Computed values

DFT (r2SCAN) predicts that Ti2Mn (I4/mmm) has a largest atomic magnetic moment of 0.62 μ_B, a net magnetization of 0.30 T, an absolute DOS spin polarization at EF of 57 % and a ferromagnetic stabilization energy relative to the lowest competing magnetic order of -27 meV per magnetic atom. r²SCAN+U gives MnMoO₄ (P-1, #2) a largest atomic magnetic moment of 4.16 μ_B, a net magnetization of 0.00 T and a ferromagnetic stabilization energy relative to the lowest competing magnetic order of -4 meV per magnetic atom. DFT (r2SCAN) predicts that MnCo3Ge2 (P-3m1) has a largest atomic magnetic moment of 3.33 μ_B, a net magnetization of 1.02 T, an absolute DOS spin polarization at EF of 58 % and a ferromagnetic stabilization energy relative to the lowest competing magnetic order of 17 meV per magnetic atom. DFT (r2SCAN) gives CaTa₁₁N₁₂ (R32, #155) (remark: the magnetic order is undecided) a largest atomic magnetic moment of 0.13 μ_B, a net magnetization of 0.12 T and an absolute DOS spin polarization at EF of 51 %. r²SCAN+U predicts that LuV2O6 (P-1) has a largest atomic magnetic moment of 0.70 μ_B and a net magnetization of 0.00 T. r²SCANh gives SrNi4O8 (R-3m) a largest atomic magnetic moment of 1.69 μ_B, a net magnetization of 0.00 T and a ferromagnetic stabilization energy relative to the lowest competing magnetic order of -4 meV per magnetic atom. DFT (r2SCAN) gives Mn₂Ni₂GeSi (Pmc2₁, #26) a largest atomic magnetic moment of 3.34 μ_B, a net magnetization of 0.98 T, an absolute DOS spin polarization at EF of 28 % and a ferromagnetic stabilization energy relative to the lowest competing magnetic order of 39 meV per magnetic atom. DFT (r2SCAN) predicts that Li₃Fe₂CrO₆ (C2/m, #12) has a largest atomic magnetic moment of 3.90 μ_B, a net magnetization of 0.00 T and a ferromagnetic stabilization energy relative to the lowest competing magnetic order of -60 meV per magnetic atom. r²SCAN+rVV10 gives HfFeP (Pnma) a largest atomic magnetic moment of 2.09 μ_B, a net magnetization of 0.00 T, an absolute DOS spin polarization at EF of 0.00 % and a ferromagnetic stabilization energy relative to the lowest competing magnetic order of -37 meV per magnetic atom. DFT (r2SCAN) predicts that Gd₁₂Al₂₀O₄₇S (P1, #1) (remark: the magnetic order is undecided) has a largest atomic magnetic moment of 6.87 μ_B, a net magnetization of 0.18 T and a ferromagnetic stabilization energy relative to the lowest competing magnetic order of -1 meV per magnetic atom. DFT (r2SCAN) predicts that Pu₅Ru₂Pt (I4/mcm, #140) has a largest atomic magnetic moment of 4.89 μ_B, a net magnetization of 1.73 T, an absolute DOS spin polarization at EF of 72 % and a ferromagnetic stabilization energy relative to the lowest competing magnetic order of 48 meV per magnetic atom. r²SCAN+rVV10 gives Y₁₀Sb₃Te₃ (P-62m, #189) a largest atomic magnetic moment of 0.19 μ_B, a net magnetization of 0.00 T, an absolute DOS spin polarization at EF of 0.00 % and a ferromagnetic stabilization energy relative to the lowest competing magnetic order of -15 meV per magnetic atom. r²SCAN+U predicts that Ca₂CoMoO₆ (C2/m, #12) has a largest atomic magnetic moment of 2.59 μ_B, a net magnetization of 0.00 T and a ferromagnetic stabilization energy relative to the lowest competing magnetic order of -13 meV per magnetic atom. hybrid DFT (HSE06) predicts that Ba₇MnNb₄V₄O₂₄ (C2, #5) has a largest atomic magnetic moment of 4.22 μ_B, a net magnetization of 0.00 T and a ferromagnetic stabilization energy relative to the lowest competing magnetic order of -18 meV per magnetic atom. DFT (r2SCAN) predicts that KV₃O₇ (Pmmn, #59) (remark: the magnetic order is undecided) has a largest atomic magnetic moment of 0.62 μ_B, a net magnetization of 0.15 T and a ferromagnetic stabilization energy relative to the lowest competing magnetic order of -1 meV per magnetic atom. r²SCAN+rVV10 gives Gd4Sb3 (I-43d) a largest atomic magnetic moment of 7.37 μ_B, a net magnetization of 1.82 T, an absolute DOS spin polarization at EF of 100 % and a ferromagnetic stabilization energy relative to the lowest competing magnetic order of 87 meV per magnetic atom. DFT (r2SCAN) gives Sc₃CoGe₂ (Pnma, #62) (remark: the magnetic order is undecided) a largest atomic magnetic moment of 0.99 μ_B, a net magnetization of 0.02 T, an absolute DOS spin polarization at EF of 17 % and a ferromagnetic stabilization energy relative to the lowest competing magnetic order of 1 meV per magnetic atom. DFT (r2SCAN) gives ErFe3Ge2 (P6/mmm) (remark: 4f moments left out) a largest atomic magnetic moment of 2.48 μ_B, a net magnetization of 0.00 T, an absolute DOS spin polarization at EF of 0.00 % and a ferromagnetic stabilization energy relative to the lowest competing magnetic order of -72 meV per magnetic atom. DFT (r2SCAN) gives Mg₂MnWO₆ (R3, #146) a largest atomic magnetic moment of 3.99 μ_B, a net magnetization of 0.00 T and a ferromagnetic stabilization energy relative to the lowest competing magnetic order of -13 meV per magnetic atom. DFT (r2SCAN) predicts that Bi₂Cu₅B₄O₁₄ (P-1, #2) has a largest atomic magnetic moment of 0.69 μ_B, a net magnetization of 0.04 T and a ferromagnetic stabilization energy relative to the lowest competing magnetic order of -7 meV per magnetic atom. DFT (r2SCAN) gives Ca₆Ag₂Hg (Immm, #71) a largest atomic magnetic moment of 0.15 μ_B, a net magnetization of 0.02 T and an absolute DOS spin polarization at EF of 9 %. r²SCAN+U gives Y₇Cu₁₆NiO₃₂ (P1, #1) (remark: the magnetic order is undecided) a largest atomic magnetic moment of 1.67 μ_B and a net magnetization of 0.00 T. DFT (r2SCAN) gives Zr₄Cu₂N (Fd-3m, #227) a largest atomic magnetic moment of 0.11 μ_B, a net magnetization of 0.11 T, an absolute DOS spin polarization at EF of 20 % and a ferromagnetic stabilization energy relative to the lowest competing magnetic order of 4 meV per magnetic atom. r²SCAN+U predicts that LiMg₃VO₅ (Cm, #8) has a largest atomic magnetic moment of 1.49 μ_B, a net magnetization of 0.00 T and a ferromagnetic stabilization energy relative to the lowest competing magnetic order of -52 meV per magnetic atom.